Simulation summary

Crystal & Symmetry & System & Method & Remark & Result \\
\hline
erbium aluminate perovskite & - & - & r²SCAN & 4f moments left out & magnetic moment per atom 0.00 Bohr magnetons per atom \\
TiSi6(BH4)4F24 & C2, no. 5 & (100) face & r2SCAN+rVV10 & - & ionization potential (semilocal DFT) 7.82 eV; electron affinity at the semilocal level 4.12 eV \\